{"formula": "hexagonal Y3MgN2(0001) slab", "sg": "P6_3/mmc", "xc": "r2SCAN", "surface energy σ [J/m2]": 0.9}
{"formula": "monoclinic MnAlCl6(001) slab", "sg": "C2", "xc": "r2SCAN+rVV10", "surface energy σ [J/m2]": 0.1}
{"formula": "cubic Ba3GaO(100) slab", "sg": "Pm-3m", "xc": "r2SCAN", "surface energy σ [J/m2]": 0.4}
{"formula": "monoclinic Sr2InRuO6(31-2) slab", "sg": "C2/m", "xc": "r2SCAN", "surface energy σ [J/m2]": 1.5}
{"formula": "LiCu", "sg": "Fd-3m", "case": "(110) surface", "xc": "r2SCAN", "surface energy σ [J/m2]": 0.9}
{"formula": "orthorhombic BaCdO2(014) slab", "sg": "Pnma", "xc": "r2SCAN", "surface energy σ [J/m2]": 0.9}
{"formula": "cubic Mg16S15Br(321) slab", "sg": "I-43m", "xc": "r2SCAN", "remark": "perhaps lowered by a distortion", "surface energy σ [J/m2]": 0.7}
{"formula": "triclinic bismuth(III) azide(111) slab", "sg": "P-1", "xc": "r2SCAN+rVV10", "surface energy σ [J/m2]": 0.3}
{"formula": "monoclinic Ag24Sb7NS32(010) slab", "sg": "Cm", "xc": "r2SCAN", "surface energy σ [J/m2]": 0.4}
{"formula": "monoclinic CaMg11Al(001) slab", "sg": "C2/m", "xc": "r2SCAN", "surface energy σ [J/m2]": 0.8}
{"formula": "orthorhombic Mg2ZrO4(110) slab", "sg": "Imma", "xc": "r2SCAN", "remark": "may be polar", "surface energy σ [J/m2]": 1.9}
{"formula": "cubic CsWN2(110) slab", "sg": "Fd-3m", "xc": "r2SCAN", "surface energy σ [J/m2]": 0.5}
{"formula": "monoclinic Cd3UO6(10-1) slab", "sg": "P2_1/c", "xc": "r2SCAN", "surface energy σ [J/m2]": 0.9}
{"formula": "tetragonal Ag2MgSiO4(112) slab", "sg": "I-4", "xc": "r2SCAN", "surface energy σ [J/m2]": 1.1}
{"formula": "orthorhombic Ti2Ge3(130) slab", "sg": "Cmce", "xc": "r2SCAN", "surface energy σ [J/m2]": 1.3}
{"formula": "orthorhombic MnCoAl5(001) slab", "sg": "Cmcm", "xc": "r2SCAN", "surface energy σ [J/m2]": 1.6}
{"formula": "orthorhombic FeB2O4(101) slab", "sg": "Pbcn", "xc": "r2SCAN", "surface energy σ [J/m2]": 0.4}
{"formula": "orthorhombic chromium(III) oxide chloride(001) slab", "sg": "Pmmn", "xc": "r2SCAN+U+rVV10", "surface energy σ [J/m2]": 0.1}
{"formula": "monoclinic Sc2Hf2N3(201) slab", "sg": "C2/m", "xc": "r2SCAN", "surface energy σ [J/m2]": 2.0}
{"formula": "tetragonal CdZnTe2(103) slab", "sg": "I-42d", "xc": "r2SCAN", "surface energy σ [J/m2]": 0.4}
{"formula": "rhombohedral sodium yttrium oxide(0001) slab", "sg": "R-3m", "xc": "r2SCAN", "surface energy σ [J/m2]": 0.9}
{"formula": "hexagonal Ti2Sn(11-20) slab", "sg": "P6_3/mmc", "xc": "r2SCAN", "surface energy σ [J/m2]": 1.5}
{"formula": "orthorhombic CuHg2Te3(011) slab", "sg": "Imm2", "xc": "r2SCAN", "surface energy σ [J/m2]": 0.2}
{"formula": "rhombohedral Sb8Te9(0001) slab", "sg": "R-3m", "xc": "r2SCAN+rVV10", "surface energy σ [J/m2]": 0.2}